Calculated properties

According to TASK, In3GaAl2N6 in P3m1 has a theoretical min. direct gap of 1.361 eV.
At the HSE12 level, CdGaAlSSe3 in P1 shows a transverse sound velocity v_t of the polycrystalline aggregate of 2.203 km/s and a Debye temperature from elastic constants of 248.2 K.
According to r2SCAN, SrScAs in P4/nmm has a theoretical energy gap of 0.0 eV.
At the PET-MAD-S 1.6 (machine-learned potential) level, TaNbTi2C3 in R3m shows a volume of 12 Å3/atom.
According to r2SCAN, LuOH in R-3m has a density ρ of 9.113 g/cm3, a ⟨d_NN⟩ of 2.190 Å, a unit-cell edge length a of 3.669 Å, a lattice parameter c of 18.00 Å and a ⟨d⟩ from the Lu site to its 8 NNs of 2.255 Å.
According to AM05, Mn2Fe3 in Fmmm has a net magnetization of 1.6 μ_B/atom.
At the HSE06 level, IrAsTe in P213 shows a volume of 20 Å3/atom.
At the PBEsol level, Hf3Zn2Sn in P4/mmm shows a frequency of the lowest Γ-point optical mode (negative values denote imaginary frequencies) of 43.92 cm^-1, a phonon resistivity ρ_ph perpendicular to c at T = 300 K of 31.60 μΩ cm, a c-axis resistivity due to electron-phonon scattering at 300 K of 93.90 μΩ cm, a λ_e-ph of 0.514 and an electron mean free path at 300 K of 3.518 nm.
At the HSE06 level, Ca2ZnTe2S in Immm shows a theoretical energy gap of 1.4 eV.
According to r2SCAN+rVV10, Sn4S2TeSe in Pm has a direction-averaged hole mass m_h (harmonic mean) of 0.323 mₑ, a highest Γ-point phonon frequency of the simulation cell of 264.7 cm^-1 and a ΔH_mix relative to Sn2STe (Pmn21) and Sn2SSe (Pmn21) of 5.810 meV per atom.
According to PET-MAD-S 1.6 (machine-learned potential), CaZn2Si2 in I4/mmm has a volume of 18 Å3/atom.
At the r2SCAN level, ZnInAl3 in Cm shows a bulk modulus of 62 GPa.
At the LDA level, Zr2MoAu in Fm-3m (+3% biaxial strain in the (001) plane) shows a volume of 19 Å3/atom.
According to r2SCAN, Mg2CdZnSe4 in P-4m2 has a frequency of the lowest Γ-point optical mode (negative values denote imaginary frequencies) of 43.68 cm^-1, an average high-frequency dielectric constant of 5.210, a n_avg (long-wavelength limit, mean over directions) of 2.283 and a signed birefringence (n_ε − n_ω) of -0.019.
At the r2SCAN level, InSc3Ag2 in P4/mmm shows an average DOS within approximately ±0.2 eV of the Fermi level of 0.722 states/eV per atom.
According to LDA (VWN), Ni2AuAg in Fm-3m (on the lattice of Ni2AuSn) has an average DOS within approximately ±0.2 eV of the Fermi level of 1.597 states/eV per atom, a mean Fermi velocity ⟨v_F⟩ of 1.678 10⁵ m/s, a degree of spin polarisation around E_F of -45.87 % and a max. atomic spin moment m_s of 0.215 Bohr magnetons.
At the HSE06 level, ordered AlP0.75As0.25 in P3m1 shows a volume of 21 Å3/atom.
According to r2SCAN+D3(BJ)-ATM, calcium ferrite-type SrSc2O4 (remark: doubtful: it includes the strain energy of another functional's geometry) has a formation energy of -3.7 eV per atom.
At the HSE06+D3(BJ) level, SO2 in P2_12_12_1 (at 4 GPa) shows a theoretical min. direct gap of 4.121 eV.
According to SCAN, TaTi2N3 in P6_3mc (on the lattice of TaW2N3) has an average DOS within approximately ±0.4 eV of the Fermi level of 0.463 states/eV per atom, a degree of spin polarisation around E_F of -6.89 % and a max. atomic spin moment m_s of 0.457 Bohr magnetons.
At the WC level, CaYCuZn in F-43m shows a volume of 21 Å3/atom.
According to SCAN+rVV10, Be2Ge2PBiAs2 in C2 has a theoretical energy gap of 0.3 eV.
According to MACE-MPA-0 (machine-learned potential), Ca3MoO6 in C2/m has a bulk modulus of 107 GPa.
According to PBEsol+DMFT, Hf2PdSb3 in P-4m2 has a theoretical energy gap of 0.0 eV.